DFT results

BaLiP (Cmcm) by DFT (PBEsol) → a 4.476 Å, unit-cell edge length b 7.749 Å, unit-cell edge length c 8.537 Å, crystal density 3.931 g/cm^3, mean nearest-neighbour distance 2.839 Å, Ba–neighbour distance averaged over the 12 closest atoms 3.351 Å